First-principles data

am-In₂O₃, O atom (bonded to 4 In; 3.68 Å from the defect) at an O vacancy holding two H (charge +2; as one H on metal and a hydroxyl; the missing O was bonded to 4 In; nearest metals In at 2.0 Å, In at 2.3 Å, In at 2.4 Å, In at 2.9 Å and In at 4.0 Å) by r²SCAN (remark: not checked against measurements; a learned potential made the glass; without the cell's charged background, about 0.2 eV higher per unit of positive charge; with the core hole its sign may differ) => O 1s XPS binding energy shift (initial-state approximation) referenced to the mean of all O sites in the defect-free film 0.04 eV, O 1s binding energy shift in the initial-state approximation, relative to the same atom without the defect 0.06 eV
amorphous In-Ga oxide (In:Ga = 3:1), O atom (bonded to 2 In and 1 Ga; 3.47 Å from the defect) at an O vacancy holding one H (charge -1; as H on metal; the missing O was bonded to 4 In; nearest metals In at 1.7 Å, In at 2.3 Å, In at 2.4 Å, In at 2.7 Å and In at 3.2 Å) by r²SCAN (remark: not checked against measurements; a learned potential made the glass; it may ionize in a larger cell; metals trap two of the electrons, and in HSE06 such forms are almost never as stable as charge +1; without the cell's charged background, about 0.2 eV higher per unit of positive charge; with the core hole its sign may differ) => O 1s XPS binding energy shift (initial-state approximation) referenced to the mean of all O sites in the defect-free film -0.30 eV, O 1s binding energy shift in the initial-state approximation, relative to the same atom without the defect 0.01 eV
a-GaZnO (Ga:Zn = 2:1), O atom (bonded to 2 Ga and 1 Zn; 2.99 Å from the defect) at an O vacancy holding one H (charge +1; as H on metal; the missing O was bonded to 2 Ga and 1 Zn; nearest metals Ga at 1.6 Å, Zn at 1.9 Å, Ga at 2.1 Å, Zn at 3.4 Å and Zn at 3.7 Å) by r²SCAN (remark: not checked against measurements; a learned potential made the glass; without the cell's charged background, about 0.2 eV higher per unit of positive charge; with the core hole its sign may differ) => O 1s XPS binding energy shift (initial-state approximation) referenced to the mean of all O sites in the defect-free film 0.22 eV, O 1s binding energy shift in the initial-state approximation, relative to the same atom without the defect -0.12 eV
amorphous phase of In-Ga-Zn-O with 1:4:1 cation stoichiometry, O atom (bonded to 2 Ga and 2 Zn; 3.11 Å from the defect) at interstitial H (charge -1; as a hydroxyl; nearest metals Ga at 2.4 Å, Ga at 2.6 Å, Zn at 2.7 Å, Ga at 2.8 Å and In at 3.0 Å) by r²SCAN (remark: not checked against measurements; a learned potential made the glass; it may ionize in a larger cell; metals trap two of the electrons, and in HSE06 such forms are almost never as stable as charge +1; without the cell's charged background, about 0.2 eV higher per unit of positive charge; with the core hole its sign may differ) => O 1s XPS binding energy shift (initial-state approximation) referenced to the mean of all O sites in the defect-free film -0.14 eV, O 1s binding energy shift in the initial-state approximation, relative to the same atom without the defect -0.22 eV
a-InZnO (In:Zn = 5:1), O atom (bonded to 3 In and 1 Zn; 3.69 Å from the defect) at interstitial H (charge -1; as H on metal; nearest metals In at 1.8 Å, In at 1.9 Å, In at 3.0 Å, In at 3.5 Å and Zn at 3.6 Å) by r²SCAN (remark: not checked against measurements; a learned potential made the glass; usually not the lowest form at this charge; without the cell's charged background, about 0.2 eV higher per unit of positive charge; with the core hole its sign may differ) => O 1s XPS binding energy shift (initial-state approximation) referenced to the mean of all O sites in the defect-free film 0.41 eV, O 1s binding energy shift in the initial-state approximation, relative to the same atom without the defect 0.11 eV
a-InGaO (In:Ga = 1:5), O atom (bonded to 3 Ga; 3.99 Å from the defect) at an O vacancy holding two H (charge 0; as two H on metals; the missing O was bonded to 1 In and 2 Ga; nearest metals Ga at 2.0 Å, In at 2.0 Å, Ga at 2.4 Å, Ga at 3.0 Å and Ga at 3.2 Å) by r²SCAN (remark: not checked against measurements; a learned potential made the glass; with the core hole its sign may differ) => O 1s XPS binding energy shift (initial-state approximation) referenced to the mean of all O sites in the defect-free film 0.37 eV, O 1s binding energy shift in the initial-state approximation, relative to the same atom without the defect 0.13 eV
amorphous phase of In-Ga-Zn-O with 1:2:1 cation stoichiometry, O atom (bonded to 1 In and 3 Zn; 3.89 Å from the defect) at interstitial H (charge +1; as a hydroxyl; nearest metals Ga at 2.3 Å, In at 2.6 Å, Ga at 2.8 Å, Ga at 2.8 Å and Ga at 2.9 Å) by r²SCAN (remark: not checked against measurements; a learned potential made the glass; without the cell's charged background, about 0.2 eV higher per unit of positive charge; with the core hole its sign may differ) => O 1s XPS binding energy shift (initial-state approximation) referenced to the mean of all O sites in the defect-free film 0.07 eV, O 1s binding energy shift in the initial-state approximation, relative to the same atom without the defect 0.44 eV
amorphous In-Zn oxide (In:Zn = 2:1), O atom (bonded to 3 In; 2.58 Å from the defect) at an O vacancy holding two H (charge 0; as two H on metals; the missing O was bonded to 4 In; nearest metals In at 1.9 Å, In at 2.1 Å, In at 2.4 Å, In at 2.6 Å and In at 3.4 Å) by r²SCAN (remark: not checked against measurements; a learned potential made the glass; with the core hole its sign may differ) => O 1s XPS binding energy shift (initial-state approximation) referenced to the mean of all O sites in the defect-free film -0.47 eV, O 1s binding energy shift in the initial-state approximation, relative to the same atom without the defect 0.16 eV
amorphous phase of In-Ga-Zn-O with 1:1:2 cation stoichiometry, O atom (bonded to 3 In and 1 Zn; 3.99 Å from the defect) at an O vacancy holding two H (charge +2; as one H on metal and a hydroxyl; the missing O was bonded to 1 In, 1 Ga and 2 Zn; nearest metals Zn at 2.0 Å, Zn at 2.0 Å, In at 2.2 Å, Ga at 2.4 Å and Zn at 3.4 Å) by r²SCAN (remark: not checked against measurements; a learned potential made the glass; without the cell's charged background, about 0.2 eV higher per unit of positive charge; with the core hole its sign may differ) => O 1s XPS binding energy shift (initial-state approximation) referenced to the mean of all O sites in the defect-free film 0.02 eV, O 1s binding energy shift in the initial-state approximation, relative to the same atom without the defect 0.25 eV
amorphous phase of In-Ga-Zn-O with 4:1:1 cation stoichiometry, O atom (bonded to 2 In and 1 Zn; to 3 In and 2 Zn without the defect; 3.03 Å from the defect) at an O vacancy (charge +2; the missing O was bonded to 2 In and 1 Zn; nearest metals In at 2.3 Å, Zn at 2.4 Å, In at 2.6 Å, Zn at 2.9 Å and In at 3.1 Å) by r²SCAN (remark: not checked against measurements; a learned potential made the glass; without the cell's charged background, about 0.2 eV higher per unit of positive charge; with the core hole its sign may differ) => O 1s XPS binding energy shift (initial-state approximation) referenced to the mean of all O sites in the defect-free film -0.22 eV, O 1s binding energy shift in the initial-state approximation, relative to the same atom without the defect 0.25 eV
amorphous In-Ga-Zn oxide (In:Ga:Zn = 2:1:1), O atom (bonded to 3 In and 1 Zn; 3.01 Å from the defect) at interstitial H (charge -1; as H on metal; nearest metals In at 1.8 Å, In at 1.9 Å, Zn at 2.7 Å, Zn at 3.0 Å and In at 3.2 Å) by r²SCAN (remark: not checked against measurements; a learned potential made the glass; usually not the lowest form at this charge; without the cell's charged background, about 0.2 eV higher per unit of positive charge; with the core hole its sign may differ) => O 1s XPS binding energy shift (initial-state approximation) referenced to the mean of all O sites in the defect-free film -0.01 eV, O 1s binding energy shift in the initial-state approximation, relative to the same atom without the defect 0.12 eV
am-Ga₂O₃, O atom (bonded to 3 Ga; 2.32 Å from the defect) at an O vacancy (charge +2; the missing O was bonded to 4 Ga; nearest metals Ga at 2.0 Å, Ga at 2.1 Å, Ga at 2.5 Å, Ga at 2.7 Å and Ga at 3.1 Å) by r²SCAN (remark: not checked against measurements; a learned potential made the glass; without the cell's charged background, about 0.2 eV higher per unit of positive charge; with the core hole its sign may differ) => O 1s XPS binding energy shift (initial-state approximation) referenced to the mean of all O sites in the defect-free film 0.13 eV, O 1s binding energy shift in the initial-state approximation, relative to the same atom without the defect 0.46 eV
amorphous phase of In-Ga-Zn-O with 2:3:1 cation stoichiometry, O atom (neighbours Ga at 1.84 Å (which has 4 O), In at 2.02 Å (4 O), In at 2.08 Å (5 O); 2.44 Å from the defect) at an O vacancy holding one H (charge +1; as H on metal; the missing O was bonded to 3 In and 1 Ga; nearest metals In at 2.3 Å, In at 2.4 Å, Ga at 2.4 Å, In at 2.5 Å and Ga at 2.8 Å) by r²SCAN (remark: not checked against measurements; a learned potential made the glass; without the cell's charged background, about 0.2 eV higher per unit of positive charge; with the core hole its sign may differ) => O 1s XPS binding energy shift (initial-state approximation) referenced to the mean of all O sites in the defect-free film 0.49 eV, O 1s binding energy shift in the initial-state approximation, relative to the same atom without the defect 0.63 eV
amorphous In-Zn oxide (In:Zn = 1:2), O atom (bonded to 2 In and 2 Zn; 2.89 Å from the defect) at interstitial H (charge -1; as H on metal; nearest metals Zn at 1.8 Å, In at 2.0 Å, In at 2.1 Å, Zn at 2.9 Å and Zn at 2.9 Å) by r²SCAN (remark: not checked against measurements; a learned potential made the glass; usually not the lowest form at this charge; includes a lasting rearrangement of the glass; without the cell's charged background, about 0.2 eV higher per unit of positive charge; with the core hole its sign may differ) => O 1s XPS binding energy shift (initial-state approximation) referenced to the mean of all O sites in the defect-free film 0.11 eV, O 1s binding energy shift in the initial-state approximation, relative to the same atom without the defect -0.02 eV
amorphous In-Ga oxide (In:Ga = 1:2), O atom (bonded to 2 In and 1 Ga; 2.48 Å from the defect) at interstitial H (charge +1; as a hydroxyl; nearest metals Ga at 2.3 Å, Ga at 2.4 Å, In at 2.5 Å, Ga at 3.0 Å and In at 3.0 Å) by r²SCAN (remark: not checked against measurements; a learned potential made the glass; without the cell's charged background, about 0.2 eV higher per unit of positive charge; with the core hole its sign may differ) => O 1s XPS binding energy shift (initial-state approximation) referenced to the mean of all O sites in the defect-free film -0.23 eV, O 1s binding energy shift in the initial-state approximation, relative to the same atom without the defect 0.05 eV
a-GaZnO (Ga:Zn = 1:2), O atom (bonded to 2 Ga and 1 Zn; to 2 Ga and 2 Zn without the defect; 3.12 Å from the defect) at interstitial H (charge -1; as H on metal; nearest metals Ga at 1.5 Å, Ga at 2.6 Å, Zn at 2.9 Å, Zn at 3.0 Å and Ga at 3.1 Å) by r²SCAN (remark: not checked against measurements; a learned potential made the glass; usually not the lowest form at this charge; includes a lasting rearrangement of the glass; without the cell's charged background, about 0.2 eV higher per unit of positive charge; with the core hole its sign may differ) => O 1s XPS binding energy shift (initial-state approximation) referenced to the mean of all O sites in the defect-free film 0.03 eV, O 1s binding energy shift in the initial-state approximation, relative to the same atom without the defect -0.47 eV
amorphous In-Ga-Zn oxide (In:Ga:Zn = 3:1:1), O atom (bonded to 3 In and 1 Zn; 3.96 Å from the defect) at an O vacancy holding one H (charge -1; as H on metal; the missing O was bonded to 2 In and 1 Ga; nearest metals In at 2.0 Å, Ga at 2.2 Å, In at 2.3 Å, In at 3.4 Å and Ga at 3.6 Å) by r²SCAN (remark: not checked against measurements; a learned potential made the glass; metals trap two of the electrons, and in HSE06 such forms are almost never as stable as charge +1; without the cell's charged background, about 0.2 eV higher per unit of positive charge; with the core hole its sign may differ) => O 1s XPS binding energy shift (initial-state approximation) referenced to the mean of all O sites in the defect-free film 0.23 eV, O 1s binding energy shift in the initial-state approximation, relative to the same atom without the defect 0.08 eV
amorphous In-Ga oxide (In:Ga = 1:1), O atom (bonded to 3 Ga; 2.76 Å from the defect) at interstitial H (charge -1; as H on metal; nearest metals In at 1.8 Å, In at 2.1 Å, Ga at 2.7 Å, In at 3.2 Å and Ga at 3.4 Å) by r²SCAN (remark: not checked against measurements; a learned potential made the glass; usually not the lowest form at this charge; includes a lasting rearrangement of the glass; without the cell's charged background, about 0.2 eV higher per unit of positive charge; with the core hole its sign may differ) => O 1s XPS binding energy shift (initial-state approximation) referenced to the mean of all O sites in the defect-free film 0.09 eV, O 1s binding energy shift in the initial-state approximation, relative to the same atom without the defect 0.28 eV
amorphous InGaZnO₄ cooled from the melt at 3 K/ps, O atom (bonded to 1 In, 2 Ga and 1 Zn; 2.92 Å from the defect) at an O vacancy (charge +2; the missing O was bonded to 3 Ga; nearest metals Ga at 1.6 Å, Ga at 2.1 Å, Ga at 2.7 Å, Ga at 2.7 Å and In at 3.2 Å) by r²SCAN (remark: not checked against measurements; a learned potential made the glass; includes a lasting rearrangement of the glass; without the cell's charged background, about 0.2 eV higher per unit of positive charge; with the core hole its sign may differ) => O 1s XPS binding energy shift (initial-state approximation) referenced to the mean of all O sites in the defect-free film -0.20 eV, O 1s binding energy shift in the initial-state approximation, relative to the same atom without the defect -0.12 eV
amorphous phase of In-Ga-Zn-O with 3:2:1 cation stoichiometry, O atom (bonded to 2 In and 1 Ga; 3.18 Å from the defect) at an O vacancy (charge 0; the missing O was bonded to 1 In, 1 Ga and 1 Zn; nearest metals Zn at 2.1 Å, In at 2.3 Å, Ga at 2.5 Å, Ga at 2.6 Å and Zn at 3.2 Å) by r²SCAN (remark: not checked against measurements; a learned potential made the glass; with the core hole its sign may differ) => O 1s XPS binding energy shift (initial-state approximation) referenced to the mean of all O sites in the defect-free film -0.18 eV, O 1s binding energy shift in the initial-state approximation, relative to the same atom without the defect 0.06 eV
amorphous Ga-Zn oxide (Ga:Zn = 1:5), O atom (bonded to 2 Ga and 1 Zn; to 2 Ga and 2 Zn without the defect; 2.68 Å from the defect) at an O vacancy holding one H (charge +1; as H on metal; the missing O was bonded to 1 Ga and 2 Zn; nearest metals Zn at 1.7 Å, Zn at 1.8 Å, Ga at 2.9 Å, Zn at 3.0 Å and Zn at 3.5 Å) by r²SCAN (remark: not checked against measurements; a learned potential made the glass; without the cell's charged background, about 0.2 eV higher per unit of positive charge; with the core hole its sign may differ) => O 1s XPS binding energy shift (initial-state approximation) referenced to the mean of all O sites in the defect-free film 0.27 eV, O 1s binding energy shift in the initial-state approximation, relative to the same atom without the defect 0.23 eV
amorphous Ga-Zn oxide (Ga:Zn = 5:1), O atom (bonded to 2 Ga and 2 Zn; 3.83 Å from the defect) at an O vacancy holding one H (charge +1; as H on metal; the missing O was bonded to 3 Ga; nearest metals Ga at 1.6 Å, Ga at 1.9 Å, Ga at 3.0 Å, Ga at 3.2 Å and Ga at 3.6 Å) by r²SCAN (remark: not checked against measurements; a learned potential made the glass; includes a lasting rearrangement of the glass; without the cell's charged background, about 0.2 eV higher per unit of positive charge; with the core hole its sign may differ) => O 1s XPS binding energy shift (initial-state approximation) referenced to the mean of all O sites in the defect-free film -0.52 eV, O 1s binding energy shift in the initial-state approximation, relative to the same atom without the defect -0.06 eV
amorphous phase of In-Ga-Zn-O with 1:3:6 cation stoichiometry, O atom (bonded to 4 Zn; 3.69 Å from the defect) at an O vacancy holding two H (charge 0; as two H on metals; the missing O was bonded to 2 Ga and 1 Zn; nearest metals Ga at 1.8 Å, Ga at 1.9 Å, Zn at 2.5 Å, Ga at 2.6 Å and Zn at 3.2 Å) by r²SCAN (remark: not checked against measurements; a learned potential made the glass; with the core hole its sign may differ) => O 1s XPS binding energy shift (initial-state approximation) referenced to the mean of all O sites in the defect-free film 0.34 eV, O 1s binding energy shift in the initial-state approximation, relative to the same atom without the defect 0.16 eV
amorphous phase of In-Ga-Zn-O with 2:1:2 cation stoichiometry, O atom (bonded to 3 In and 1 Ga; 3.80 Å from the defect) at an O vacancy (charge 0; the missing O was bonded to 2 In and 1 Ga; nearest metals In at 1.5 Å, In at 2.0 Å, Ga at 2.1 Å, Ga at 3.2 Å and Zn at 3.4 Å) by r²SCAN (remark: not checked against measurements; a learned potential made the glass; with the core hole its sign may differ) => O 1s XPS binding energy shift (initial-state approximation) referenced to the mean of all O sites in the defect-free film 0.12 eV, O 1s binding energy shift in the initial-state approximation, relative to the same atom without the defect 0.33 eV